Simulation summary

r²SCAN predicts that a free-standing (111) slab, 1.11 nm thick, of iridium (Ir) (Fm-3m) (5 atomic layers, with 7.8 H atoms/nm² adsorbed in an ordered layer on the top face, 300 K, current along [10-1]) (remark: not checked against measurements) has a ballistic conductance per width G/W at -0.2 eV relative to the Fermi level of 21.6 G₀/nm, a ballistic conductance per width G/W at -0.1 eV relative to the Fermi level of 21.5 G₀/nm, a ballistic conductance per width G/W at +0.1 eV relative to the Fermi level of 20.5 G₀/nm and a ballistic conductance per width G/W at +0.2 eV relative to the Fermi level of 19.8 G₀/nm.

PBEsol on rescaled r2SCAN geometries predicts that a free-standing (100) slab, 0.83 nm thick, of iridium monosilicide (IrSi) (Pnma) (9 atomic layers, both faces Si-terminated and cut 1.00 Å above the next Ir layer, 300 K, current along [010]) (remark: not checked against measurements) has a ballistic Landauer conductance per width of 6.04 G₀/nm, an area-normalized ballistic conductance of 0.565 ×10¹⁵ S/m², a ballistic conductance per unit area relative to bulk of 0.815 and a ratio of electrical conductivity to that of the bulk for a common constant relaxation time of 0.556.

RPBE on rescaled r2SCAN geometries gives a free-standing (100) slab, 0.61 nm thick, of scandium trialuminide (Al3Sc) (Pm-3m) (3 atomic layers, both faces Al-terminated, with 6 N atoms/nm² adsorbed in an ordered layer on the top face, 300 K, current along [011]) (remark: not checked against measurements) a ballistic conductance per width G/W at -0.2 eV relative to the Fermi level of 4.46 G₀/nm, a ballistic conductance per width G/W at -0.1 eV relative to the Fermi level of 3.42 G₀/nm, a ballistic conductance per width G/W at +0.1 eV relative to the Fermi level of 2.65 G₀/nm and a ballistic conductance per width G/W at +0.2 eV relative to the Fermi level of 2.90 G₀/nm.

GGA-PBEsol predicts that a free-standing (100) slab, 0.78 nm thick, of platinum (Pt) (Fm-3m) (4 atomic layers, 300 K, current along [011]) (remark: not checked against measurements) has a ballistic Landauer conductance per width of 16.1 G₀/nm, an area-normalized ballistic conductance of 1.60 ×10¹⁵ S/m², a ballistic conductance per unit area relative to bulk of 0.746 and a ratio of electrical conductivity to that of the bulk for a common constant relaxation time of 0.516.

r²SCAN predicts that a free-standing (111) slab, 0.76 nm thick, of ruthenium monosilicide (RuSi) (Pm-3m) (9 atomic layers, both faces Si-terminated, 300 K, current along [10-1]) (remark: not checked against measurements) has a ballistic Landauer conductance per width of 6.34 G₀/nm, an area-normalized ballistic conductance of 0.649 ×10¹⁵ S/m², a ballistic conductance per unit area relative to bulk of 1.51 and a ratio of electrical conductivity to that of the bulk for a common constant relaxation time of 0.856.

PBEsol + non-self-consistent spin-orbit coupling on rescaled r2SCAN geometries gives a free-standing (111) slab, 1.12 nm thick, of rhodium aluminide (RhAl) (Pm-3m) (13 atomic layers, both faces Al-terminated, 300 K, current along [1-21]) (remark: not checked against measurements) a ballistic Landauer conductance per width of 8.32 G₀/nm, an area-normalized ballistic conductance of 0.578 ×10¹⁵ S/m², a ballistic conductance per unit area relative to bulk of 1.32 and a ratio of electrical conductivity to that of the bulk for a common constant relaxation time of 0.923.

r²SCAN predicts that a free-standing (111) slab, 1.27 nm thick, of cobalt monosilicide (CoSi) (P2_13) (20 atomic layers, unlike faces with the top one Co-terminated and cut 0.71 Å above the next Si layer, 300 K, current along [1-21]) (remark: not checked against measurements; magnetic here, unlike the bulk, perhaps spuriously; functionals differ widely on its moments) has a ballistic conductance per width G/W at -0.2 eV relative to the Fermi level of 2.41 G₀/nm, a ballistic conductance per width G/W at -0.1 eV relative to the Fermi level of 1.55 G₀/nm, a ballistic conductance per width G/W at +0.1 eV relative to the Fermi level of 1.35 G₀/nm and a ballistic conductance per width G/W at +0.2 eV relative to the Fermi level of 3.01 G₀/nm.

r²SCAN gives a free-standing 0.21 nm thick (001) film of TiSi2 (Fddd) (with a the shortest axis and c the longest, 1 atomic layer, 300 K, current along [100]) (remark: not checked against measurements; magnetic here, unlike the bulk, perhaps spuriously) a ballistic conductance per width G/W at -0.2 eV relative to the Fermi level of 2.87 G₀/nm, a ballistic conductance per width G/W at -0.1 eV relative to the Fermi level of 2.96 G₀/nm, a ballistic conductance per width G/W at +0.1 eV relative to the Fermi level of 3.13 G₀/nm and a ballistic conductance per width G/W at +0.2 eV relative to the Fermi level of 3.55 G₀/nm.

RPBE on rescaled r2SCAN geometries predicts that a free-standing (110) slab, 1.82 nm thick, of nickel monoaluminide (NiAl) (Pm-3m) (9 atomic layers, with 8.6 H atoms/nm² adsorbed in an ordered layer on the top face, 300 K, current along [001]) (remark: not checked against measurements) has a ballistic conductance per width G/W at -0.2 eV relative to the Fermi level of 19.9 G₀/nm, a ballistic conductance per width G/W at -0.1 eV relative to the Fermi level of 19.4 G₀/nm, a ballistic conductance per width G/W at +0.1 eV relative to the Fermi level of 18.6 G₀/nm and a ballistic conductance per width G/W at +0.2 eV relative to the Fermi level of 17.8 G₀/nm.

PBEsol on rescaled r2SCAN geometries predicts that a free-standing (100) slab, 3 nm thick, of molybdenum (Mo) (Im-3m) (19 atomic layers, 300 K, current along [001]) (remark: not checked against measurements) has a ballistic Landauer conductance per width of 30.6 G₀/nm, an area-normalized ballistic conductance of 0.797 ×10¹⁵ S/m², a ballistic conductance per unit area relative to bulk of 0.607 and a ratio of electrical conductivity to that of the bulk for a common constant relaxation time of 0.404.

RPBE on rescaled r2SCAN geometries predicts that a free-standing 0.56 nm thick (111) film of PtAl (P213) (8 atomic layers, unlike faces with the top one Pt-terminated and cut 0.87 Å above the next Al layer, 300 K, current along [1-21]) (remark: not checked against measurements) has a ballistic Landauer conductance per width of 3.33 G₀/nm, an area-normalized ballistic conductance of 0.453 ×10¹⁵ S/m², a ballistic conductance per unit area relative to bulk of 1.96 and a ratio of electrical conductivity to that of the bulk for a common constant relaxation time of 1.56.

RPBE on rescaled r2SCAN geometries gives a free-standing (100) slab, 0.33 nm thick, of titanium monosilicide (TiSi) (Pnma) (4 atomic layers, both faces Ti-terminated and cut 0.86 Å above the next Si layer, 300 K, current along [001]) (remark: not checked against measurements; very sensitive to the Fermi level) a ballistic conductance per width G/W at -0.2 eV relative to the Fermi level of 3.03 G₀/nm, a ballistic conductance per width G/W at -0.1 eV relative to the Fermi level of 1.98 G₀/nm, a ballistic conductance per width G/W at +0.1 eV relative to the Fermi level of 1.12 G₀/nm and a ballistic conductance per width G/W at +0.2 eV relative to the Fermi level of 3.17 G₀/nm.

r²SCAN predicts that a free-standing (110) slab, 4.05 nm thick, of copper (Cu) (Fm-3m) (32 atomic layers, 300 K, current along [001]) (remark: not checked against measurements) has a ballistic Landauer conductance per width of 50.3 G₀/nm, an area-normalized ballistic conductance of 0.963 ×10¹⁵ S/m², a ballistic conductance per unit area relative to bulk of 0.870 and a ratio of electrical conductivity to that of the bulk for a common constant relaxation time of 0.798.

RPBE on rescaled r2SCAN geometries gives a free-standing 1.9 nm thick (110) film of RuAl (Pm-3m) (9 atomic layers, with 7.9 O atoms/nm² adsorbed in an ordered layer on the top face, 300 K, current along [1-10]) (remark: not checked against measurements; functionals differ widely on its moments) a ballistic conductance per width G/W at -0.2 eV relative to the Fermi level of 21.0 G₀/nm, a ballistic conductance per width G/W at -0.1 eV relative to the Fermi level of 20.7 G₀/nm, a ballistic conductance per width G/W at +0.1 eV relative to the Fermi level of 18.2 G₀/nm and a ballistic conductance per width G/W at +0.2 eV relative to the Fermi level of 15.8 G₀/nm.

r²SCAN predicts that a free-standing (100) slab, 1.83 nm thick, of zirconium nitride (ZrN) (Fm-3m) (8 atomic layers, 300 K, current along [001]) (remark: not checked against measurements) has a ballistic conductance per width G/W at -0.2 eV relative to the Fermi level of 21.4 G₀/nm, a ballistic conductance per width G/W at -0.1 eV relative to the Fermi level of 21.7 G₀/nm, a ballistic conductance per width G/W at +0.1 eV relative to the Fermi level of 22.4 G₀/nm and a ballistic conductance per width G/W at +0.2 eV relative to the Fermi level of 23.4 G₀/nm.

PBEsol on rescaled r2SCAN geometries predicts that a free-standing (111) slab, 2.3 nm thick, of aluminum (Al) (Fm-3m) (10 atomic layers, 300 K, current along [10-1]) (remark: not checked against measurements) has a ballistic Landauer conductance per width of 34.3 G₀/nm, an area-normalized ballistic conductance of 1.15 ×10¹⁵ S/m², a ballistic conductance per unit area relative to bulk of 0.787 and a ratio of electrical conductivity to that of the bulk for a common constant relaxation time of 0.656.

RPBE on rescaled r2SCAN geometries predicts that a free-standing 3.98 nm thick (110) film of Ta (Im-3m) (17 atomic layers, 300 K, current along [1-1-1]) (remark: not checked against measurements) has a ballistic Landauer conductance per width of 71.0 G₀/nm, an area-normalized ballistic conductance of 1.37 ×10¹⁵ S/m², a ballistic conductance per unit area relative to bulk of 0.811 and a ratio of electrical conductivity to that of the bulk for a common constant relaxation time of 0.683.

PBEsol + non-self-consistent spin-orbit coupling on rescaled r2SCAN geometries gives a free-standing (111) slab, 1.76 nm thick, of rhodium (Rh) (Fm-3m) (8 atomic layers, 300 K, current along [10-1]) (remark: not checked against measurements; the relaxation wasn't fully converged; functionals differ widely on its moments) a ballistic Landauer conductance per width of 40.0 G₀/nm, an area-normalized ballistic conductance of 1.78 ×10¹⁵ S/m², a ballistic conductance per unit area relative to bulk of 0.777 and a ratio of electrical conductivity to that of the bulk for a common constant relaxation time of 0.632.

r²SCAN gives a free-standing (10-10) slab, 1.12 nm thick, of molybdenum phosphide (MoP) (P-6m2) (8 atomic layers, unlike faces with the top one P-terminated, 300 K, current along [1-210]) (remark: not checked against measurements) a ballistic Landauer conductance per width of 8.01 G₀/nm, an area-normalized ballistic conductance of 0.553 ×10¹⁵ S/m², a ballistic conductance per unit area relative to bulk of 0.923 and a ratio of electrical conductivity to that of the bulk for a common constant relaxation time of 0.527.

PBEsol on rescaled r2SCAN geometries gives a free-standing (10-10) slab, 1.41 nm thick, of ruthenium (Ru) (P6_3/mmc) (12 atomic layers, both faces Ru-terminated and cut 0.78 Å above the next layer, 300 K, current along [1-210]) (remark: not checked against measurements; functionals differ widely on its moments) a ballistic Landauer conductance per width of 25.2 G₀/nm, an area-normalized ballistic conductance of 1.39 ×10¹⁵ S/m², a ballistic conductance per unit area relative to bulk of 0.948, a ratio of electrical conductivity to that of the bulk for a common constant relaxation time of 0.685 and a majority-spin fraction of the ballistic conductance of 51 %.

r²SCAN predicts that a free-standing (100) slab, 0.19 nm thick, of intermetallic Mo3Al (Pm-3n) (1 atomic layer, both faces Al/Mo-terminated, 300 K, current along the more conductive in-plane <100> axis) (remark: not checked against measurements; magnetic here, unlike the bulk, perhaps spuriously; functionals differ widely on its moments) has a ballistic conductance per width G/W at -0.2 eV relative to the Fermi level of 3.45 G₀/nm, a ballistic conductance per width G/W at -0.1 eV relative to the Fermi level of 3.77 G₀/nm, a ballistic conductance per width G/W at +0.1 eV relative to the Fermi level of 5.51 G₀/nm and a ballistic conductance per width G/W at +0.2 eV relative to the Fermi level of 5.95 G₀/nm.

r2SCAN on rescaled PBEsol geometries predicts that a free-standing (0001) slab, 1.78 nm thick, of cobalt (Co) (P6_3/mmc) (9 atomic layers, 300 K, current along [11-20]) (remark: not checked against measurements) has a ballistic Landauer conductance per width of 25.3 G₀/nm, an area-normalized ballistic conductance of 1.09 ×10¹⁵ S/m², a ballistic conductance per unit area relative to bulk of 1.03, a ratio of electrical conductivity to that of the bulk for a common constant relaxation time of 1.07 and a majority-spin fraction of the ballistic conductance of 51 %.

PBEsol on rescaled r2SCAN geometries gives a free-standing (10-10) slab, 1.78 nm thick, of tantalum nitride (TaN) (P-6m2) (14 atomic layers, unlike faces with the top one Ta-terminated, 300 K, current along [1-210]) (remark: not checked against measurements) a ballistic conductance per width G/W at -0.2 eV relative to the Fermi level of 10.3 G₀/nm, a ballistic conductance per width G/W at -0.1 eV relative to the Fermi level of 11.6 G₀/nm, a ballistic conductance per width G/W at +0.1 eV relative to the Fermi level of 8.88 G₀/nm and a ballistic conductance per width G/W at +0.2 eV relative to the Fermi level of 7.28 G₀/nm.

RPBE on rescaled r2SCAN geometries gives a free-standing (110) slab, 0.64 nm thick, of intermetallic IrAl (Pm-3m) (3 atomic layers, with 7.9 O atoms/nm² adsorbed in an ordered layer on the top face, 300 K, current along [1-10]) (remark: not checked against measurements) a ballistic conductance per width G/W at -0.2 eV relative to the Fermi level of 3.82 G₀/nm, a ballistic conductance per width G/W at -0.1 eV relative to the Fermi level of 4.05 G₀/nm, a ballistic conductance per width G/W at +0.1 eV relative to the Fermi level of 3.64 G₀/nm and a ballistic conductance per width G/W at +0.2 eV relative to the Fermi level of 3.45 G₀/nm.

PBEsol on rescaled r2SCAN geometries predicts that a free-standing (10-10) slab, 0.51 nm thick, of tungsten carbide (WC) (P-6m2) (4 atomic layers, unlike faces with the top one C-terminated, 300 K, current along [1-210]) (remark: not checked against measurements; functionals differ widely on its moments) has a ballistic conductance per width G/W at -0.2 eV relative to the Fermi level of 11.6 G₀/nm, a ballistic conductance per width G/W at -0.1 eV relative to the Fermi level of 11.0 G₀/nm, a ballistic conductance per width G/W at +0.1 eV relative to the Fermi level of 8.90 G₀/nm and a ballistic conductance per width G/W at +0.2 eV relative to the Fermi level of 8.33 G₀/nm.

PBEsol on rescaled r2SCAN geometries gives a free-standing (100) slab, 0.66 nm thick, of niobium (Nb) (Im-3m) (4 atomic layers, 300 K, current along [011]) (remark: not checked against measurements; functionals differ widely on its moments) a ballistic conductance per width G/W at -0.2 eV relative to the Fermi level of 9.49 G₀/nm, a ballistic conductance per width G/W at -0.1 eV relative to the Fermi level of 10.5 G₀/nm, a ballistic conductance per width G/W at +0.1 eV relative to the Fermi level of 10.8 G₀/nm and a ballistic conductance per width G/W at +0.2 eV relative to the Fermi level of 10.6 G₀/nm.

PBEsol on rescaled r2SCAN geometries predicts that a free-standing (110) slab, 0.68 nm thick, of tungsten disilicide (WSi2) (I4/mmm) (3 atomic layers, with 5.6 F atoms/nm² adsorbed in an ordered layer on the top face, 300 K, current along [1-10]) (remark: not checked against measurements) has a ballistic conductance per width G/W at -0.2 eV relative to the Fermi level of 3.52 G₀/nm, a ballistic conductance per width G/W at -0.1 eV relative to the Fermi level of 4.86 G₀/nm, a ballistic conductance per width G/W at +0.1 eV relative to the Fermi level of 5.07 G₀/nm and a ballistic conductance per width G/W at +0.2 eV relative to the Fermi level of 4.70 G₀/nm.

PBEsol on rescaled r2SCAN geometries gives a free-standing (001) slab, 0.39 nm thick, of molybdenum disilicide (MoSi2) (I4/mmm) (3 atomic layers, both faces Si-terminated and cut 1.29 Å above the next Mo layer, 300 K, current along [010]) (remark: not checked against measurements; the relaxation wasn't fully converged; functionals differ widely on its moments) a ballistic Landauer conductance per width of 8.41 G₀/nm, an area-normalized ballistic conductance of 1.67 ×10¹⁵ S/m², a ballistic conductance per unit area relative to bulk of 14.2 and a ratio of electrical conductivity to that of the bulk for a common constant relaxation time of 11.4.

r²SCAN predicts that a free-standing (0001) slab, 0.55 nm thick, of palladium silicide (Pd2Si) (P-62m) (3 atomic layers, both faces Pd/Si-terminated and cut 1.75 Å above the next Pd/Si layer, 300 K, current along [1-100]) (remark: not checked against measurements) has a ballistic Landauer conductance per width of 5.06 G₀/nm, an area-normalized ballistic conductance of 0.720 ×10¹⁵ S/m², a ballistic conductance per unit area relative to bulk of 2.05 and a ratio of electrical conductivity to that of the bulk for a common constant relaxation time of 1.28.

r²SCAN gives a free-standing (100) slab, 0.49 nm thick, of dinickel silicide (Ni2Si) (Pnma) (12 atomic layers, both faces Ni-terminated and cut 0.63 Å above the next Ni layer, 300 K, current along [010]) (remark: not checked against measurements) a ballistic conductance per width G/W at -0.2 eV relative to the Fermi level of 5.81 G₀/nm, a ballistic conductance per width G/W at -0.1 eV relative to the Fermi level of 5.12 G₀/nm, a ballistic conductance per width G/W at +0.1 eV relative to the Fermi level of 4.77 G₀/nm and a ballistic conductance per width G/W at +0.2 eV relative to the Fermi level of 4.69 G₀/nm.

RPBE on rescaled r2SCAN geometries predicts that a free-standing (110) slab, 1.84 nm thick, of copper dialuminide (CuAl2) (I4/mcm) (17 atomic layers, both faces Al-terminated and cut 1.35 Å above the next Al layer, 300 K, current along [001]) (remark: not checked against measurements) has a ballistic conductance per width G/W at -0.2 eV relative to the Fermi level of 21.0 G₀/nm, a ballistic conductance per width G/W at -0.1 eV relative to the Fermi level of 21.6 G₀/nm, a ballistic conductance per width G/W at +0.1 eV relative to the Fermi level of 21.3 G₀/nm and a ballistic conductance per width G/W at +0.2 eV relative to the Fermi level of 20.0 G₀/nm.

PBEsol + non-self-consistent spin-orbit coupling on rescaled r2SCAN geometries predicts that a free-standing 1.18 nm thick (001) film of NbAs (I41md) (8 atomic layers, unlike faces with the top one Nb-terminated, with 8.3 H atoms/nm² adsorbed in an ordered layer on the top face, 300 K, current along the more conductive in-plane <100> axis) (remark: not checked against measurements; functionals differ widely on its moments) has a ballistic Landauer conductance per width of 7.48 G₀/nm, an area-normalized ballistic conductance of 0.496 ×10¹⁵ S/m², a ballistic conductance per unit area relative to bulk of 10.7 and a ratio of electrical conductivity to that of the bulk for a common constant relaxation time of 7.77.